α-cristobalite SiO2(101) with 4.9 single silanols per nm², reaction O-AlMeCl* + NH3 → O-AlMe(NH2)* + HCl (co-reactant's ligand exchange; following O-H* + AlMe2Cl → O-AlMeCl* + CH4; the grafted Al is bonded to one O and one OH of the surface), 1.63 nm² cell by HSE06-D3(BJ)//r²SCAN+rVV10 -> calculated thin-slab E_g including surface states prior to reaction 6.39 eV, position of the slab's highest filled level on the vacuum scale prior to the reaction step -7.99 eV, E_LUMO of the slab vs. vacuum (before the step) -1.60 eV
Si(110), with one H on each top Si atom, etch step (*Si)SiF3 → *SiF + SiF2(g) (SiF2 leaving; once the site has reacted with 2 HF), 1.25 nm² cell by HSE06-D3(BJ)//r²SCAN+rVV10 (remark: its k-points omit Γ, so the gap may be too wide; may include the relief of strain in an etched pit) -> calculated thin-slab band gap including surface states after the reaction step and removal of any gaseous product 2.53 eV, E_HOMO of the reacted slab (E_vac = 0, any gas product removed) -5.64 eV, E_LUMO − E_vac of the slab (after the step, any gaseous product desorbed) -3.11 eV
a-Si3N4 surface model with 4.3 NH2 sites and 4.3 NH sites per nm², etch step (*N)Si(OH)3 + H2O(g) + H2O(g) → *NH + H2O(g) + Si(OH)4(g) (H2O breaking the last Si-N back bond, with a second H2O as the proton's relay; once the site has reacted with 2 H2O), reacting Si initially has nearest neighbors O at 1.63, 1.64 and 1.64 Å and N at 1.71 Å and loses its bond to the one at 1.71 Å, 1.16 nm² cell by HSE06-D3(BJ)//r²SCAN+rVV10 (remark: its edge-sharing tetrahedra may be unusually reactive; one patch of a glass that a learned potential made; one site of one small amorphous model; the surface is metastable, as it has a lower form) -> calculated thin-slab band gap including surface states after the reaction step and removal of any gaseous product 4.25 eV, E_HOMO of the reacted slab (E_vac = 0, any gas product removed) -5.11 eV, E_LUMO − E_vac of the slab (after the step, any gaseous product desorbed) -0.85 eV